Simulation summary

| Crystal | Space group | Case | Theory | Remark | Result |
|---|---|---|---|---|---|
| α-quartz silica | P3221, #154 | Al incorporated on the Si sublattice paired with Ge incorporated on the Si sublattice, charge -1, atom: O with 1 Ge at 1.70 Å and 1 Al at 1.74 Å, 1.7 Å from the defect | HSE06 ΔSCF on r2SCAN geometries | such values missed their lab check | O 1s core-level shift (CLS) referenced to the ideal bulk crystal -2.32 eV |
| hydroxylated wurtzite ZnO(0001) (5.6 bridging OH/nm²) | - | surface Zn atom (bonded to 5 O; 1.1 Å below the adsorbate-free surface's top heavy atom; one of 2 alike) beside intact adsorbed MeOH, at a coverage of 0.92/nm² | HSE06 ΔSCF on r2SCAN+rVV10 geometries | the slab has an unscreened polarization field; the slab's own field lowers the top's lines by roughly 0.2 eV against the substrate's; its calibration, in a metal, may not carry over; a bond of the surface opens | Zn 2p3/2 core-electron binding energy (CEBE) from the adsorbate-free substrate's vacuum level on a scale anchored to one measured line 1024.34 eV |
| 3C-silicon carbide | - | Cu interstitial migration, path: the lowest for long-range travel, charge +1 | HSE06 | not checked against measurements | activation barrier for hopping 1.70 eV; pressure derivative of the migration barrier, dE_m/dP 1.9 Å3; biaxial strain sensitivity of the activation energy for migration, (001) plane, tension positive -36 meV/%; min. dE_m/dε over orientations (uniaxial stress ∥ [110], tensile ε > 0) -55 meV/%; max. dE_m/dε over orientations (uniaxial stress ∥ [110], tensile ε > 0) 17 meV/% |
| hydroxylated m-ZrO2(-111) with 4.5 bridging OH/nm² | - | reaction C4H12NOSi* + H2 → C4H13NOSi + H* at a full inhibitor layer of bis(dimethylamino)dimethylsilane (bound by SiMe2(NMe2)2 + H* → SiC4H12N* + C2H7N; 2.3 per nm²), 10 Pa gas pressure, 1.33 nm² cell | transition-state theory on HSE06-D3(BJ)//r2SCAN+rVV10 | r2SCAN+rVV10 missed its lab check on layers' densities and losses; a higher saddle may lie on the way; with estimated vibrations | Arrhenius activation energy referenced to the adsorbed state at 250 °C 1.72 eV; lg(k/s⁻¹) for the reaction starting from the adsorbed state, 250 °C -5.0; decadic logarithm of the reverse reaction rate constant, k in s⁻¹, at 250 °C 12.5; log10 of the reactive sticking probability at 250 °C -23.0 |
| the gas-phase reaction SiH3(NH2) → SiH2 + NH3 | - | - | r2SCAN-D4//PBE0-D3(BJ) | not checked against measurements | reaction enthalpy change, ΔH_rxn (298 K) 286.6 kJ mol⁻¹ |
| NH2/NH-terminated β-Si3N4(0001) (6.0 NH2 nm⁻², 6.0 NH nm⁻²) | - | band of the rock of NH2 bonded to Si (2 modes per cell) at the reacting site before the step N-H* + SiMe3Cl → N-SiMe2Cl* + CH4, slab model with a cell area of 1.5 nm² | PBEsol | not checked against measurements; less sure, as it couples to atoms that were held | IR band intensity per simulation cell (electric field along the surface normal) 3.0 km/mol |
| corundum (aluminum oxide) | - | C incorporated on the O sublattice, charge state -2, free-carrier scattering neglected, defect concentration 1 × 10²⁰ cm⁻³, directionally averaged | PBEsol (partly with r2SCAN force constants) + T-matrix and Boltzmann transport | the same calculation in r2SCAN missed its lab check on dopants that give free carriers; the defect's scattering is probably a little low; the change in the bonds probably reaches beyond the atoms calculated | κL (300 K, defect IFC perturbation only) 31.4 W/m-K |
| gaseous MoCp(NO)⁻ | - | quartet, anion of: (cyclopentadienyl)(nitrosyl)molybdenum | r2SCAN-D4//ωB97X-D3(BJ) | the doublet is spin-contaminated, so the true gap may differ much | ΔE_elec (doublet − quartet) 0.36 eV |
| vacant N site near the interface of Si3N4 on both polar faces of GaN | - | 1.5 Å into the amorphous Si3N4 from interface 1, the Ga face, (0001), of GaN against Si3N4, total charge +2, reaction: H in the N vacancy → the vacancy + H on a nearby anion | HISS | one path at one site in one model; not checked against measurements | activation energy of the forward reaction 1.65 eV; reverse barrier 2.53 eV; reaction energy (negative = exothermic) -0.88 eV |
| polar o-phase (Pca21) HfO2 (011) film with 8 layers of metal ions and vacuum on both sides | - | polar axis along c, 4 H2O adsorbed on each surface per 37 Å² cell | one-shot HSE06 on r2SCAN+rVV10 orbitals and geometries | not checked against measurements; includes the effect of the field from its faces' net charge | surface excess energy per unit area relative to the parent crystal and gaseous H2O at 0 K, averaged over both sides -0.187 J m-2; formation energy relative to monoclinic P21/c bulk and gas-phase H2O at 0 K 17.8 meV per cation |
| dissociative attachment process e + GeF3Br → Br + GeF3⁻ in the gas phase | - | - | PBE0-D3(BJ)//ωB97X-D3(BJ) | not checked against measurements | Eth (thermochemical, 0 K) -0.30 eV |
| gas-phase negative-ion formation process GaBr + e⁻ → Br + Ga⁻ | - | - | r2SCAN-D4//ωB97X-D3(BJ) | not checked against measurements; an atom's spin-orbit lowering may be too small | Eth (thermochemical, 0 K) 3.83 eV |